When the 180° domain wall on (10-10) in wurtzite Ga0.833B0.167N (the zigzag inversion boundary IDB*, one random arrangement of 216 sites) is calculated with r2SCAN+rVV10, the single-domain lattice constant a is 3.080 angstrom and the c_single-domain is 5.010 angstrom.

When polar orthorhombic HfO2 (space group 29) with cation-site Al at 6.25% and compensating O vacancies on 1.56% of the O sublattice ((111) film, +1% biaxial strain, one Hf30Al2O63 SQS) is calculated with r2SCAN meta-GGA (remark: not checked against measurements), the a-axis length is 5.274 angstrom, the b-axis length is 5.021 angstrom and the c-axis length is 5.055 angstrom.

When rutile-type TiO2 with 2 substitutional Nd on the Ti sublattice and 1 vacancy on the O sublattice per 16-formula-unit cell (most stable configuration found, cell and ions fully relaxed, P1 symmetry, ideal rutile axes (a ≤ b)) is calculated with r2SCAN+rVV10 (remark: not checked against measurements; the rutile cell is partly reconstructed; the rutile cell can't hold a distortion that may lower it), the unit-cell dimension a is 4.626 angstrom, the cell length b is 4.701 angstrom, the cell length c is 3.087 angstrom, the cell volume divided by the number of formula units is 33.49 Å³ and the greatest deviation of any interaxial angle from 90° is 3.7 degrees.

When B-doped wurtzite GaN with B on 4.17% of cation sites ((0001) film, +1% biaxial strain, one Ga46B2N48 SQS) is calculated with DFT (PBEsol) (remark: not checked against measurements), the a-axis length is 3.187 angstrom and the c-axis length is 5.120 angstrom.

We ran DFT (PBEsol) on polar orthorhombic (Pca21) Hf0.5Zr0.5O2 with Y on 6.25% of the cation sites and compensating vacancies on 1.56% of the O sites ((111) film at -3% biaxial strain, one quasi-random Hf15Zr15Y2O63 cell) (remark: not checked against measurements) and found that its a-axis length is 5.179 angstrom, its b-axis length is 5.005 angstrom and its c-axis length is 5.056 angstrom.

When wurtzite AlN alloyed with In at 16.7% of cation sites, where In-containing and In-free basal cation planes alternate (Al40In8N48 periodic cell, no epitaxial constraint, relaxed lattice) is calculated with DFT (PBEsol) (remark: not checked against measurements), the a-axis length is 3.178 angstrom and the c-axis length is 5.123 angstrom.

We ran DFT-LDA on La-doped wurtzite GaN with La on 16.7% of cation sites ((0001) film, +3% biaxial strain, one Ga40La8N48 SQS) (remark: not checked against measurements) and found that its a-axis length is 3.384 angstrom and its c-axis length is 5.169 angstrom.

When wurtzite GaN with Sc on 50% of the cation sites ((0001) film at -1% biaxial strain, one quasi-random Ga24Sc24N48 cell) is calculated with DFT-LDA (remark: not checked against measurements), the a-axis length is 3.325 angstrom and the c-axis length is 5.100 angstrom.